First-principles data

| formula | system | method | remark | C_Q(¹⁷O) [MHz] |
|---|---|---|---|---|
| low-density a-InGaZnO4 (ρ = 5.24 g/cm³) | O atom (bonded to 1 In, 1 Ga and 2 Zn; 3.50 Å from the defect) at interstitial H (charge -1; as H on metal; nearest metals In at 1.8 Å, In at 2.9 Å, Zn at 3.3 Å, In at 3.4 Å and Zn at 3.5 Å) | LAK on r²SCAN geometries | such values missed their lab check; a learned potential made the glass; usually not the lowest form at this charge | 1.38 |